- KO4Cl, (001)-oriented film, about 7 Å thick: HSE06@PBE E_vac − E_VBM 8.82 eV
- cubic aluminum phosphide(110) surface, 7.7 Å film: GGA-PBE E_vac − E_VBM 5.78 eV